Computed values

compound; symmetry; system; theory; remark; result
orthorhombic tin selenide; Pnma; wavelength: 580, thickness: 500, diameter: 5, bias: 0, gap: HSE06, bands: semilocal; a photodiode's simulation (drift-diffusion, with HSE06's gap and AMSET on r2SCAN's bands); -; "photodiode cut-off frequency 19.48 GHz; QE (λ = 580 nm) 100 %; bandwidth-efficiency product 19.48 GHz; saturation current density J_sat 2647.9 A/cm²"
GaHgAsCl2; Fddd; wavelength: 355, thickness: 2000, diameter: 80, bias: 5, gap: HSE06, bands: semilocal; a photodiode's simulation (drift-diffusion, with HSE06's gap and AMSET on r2SCAN's bands); -; "photodiode cut-off frequency 3.52 GHz; QE (λ = 355 nm) 100 %; bandwidth-efficiency product 3.52 GHz; saturation current density J_sat 239.8 A/cm²"
BaSr2UO6; Pc; -; a photodiode's simulation (drift-diffusion, with HSE06's gap and AMSET on r2SCAN's bands); -; "photodiode cut-off frequency 0.17 GHz; bandwidth-efficiency product 0.17 GHz; saturation current density J_sat 24.5 A/cm²; QE (λ = 248 nm) 100 %"
silver cobalt oxide; P63/mmc; -; a photodiode's simulation (drift-diffusion, with HSE06's gap and AMSET on r2SCAN+U's bands); for evenly absorbed light, since the calculation absorbs none; "photodiode cut-off frequency 3.53 GHz; saturation current density J_sat 1046.1 A/cm²"